{"formula": "wz-GaN:Mg,Hf with 16.7% Mg and 16.7% Hf as percentages of all cation sites", "case": "(0001) film at -2% biaxial strain, one quasi-random Ga32Mg8Hf8N48 cell, uniform polarization reversal through the layered hexagonal structure", "xc": "r²SCAN+rVV10", "V‡ per cation site [Å^3]": 22.82, "c/a ratio at the transition state": 1.589, "calculated energy gap (at the transition state) [eV]": 1.95}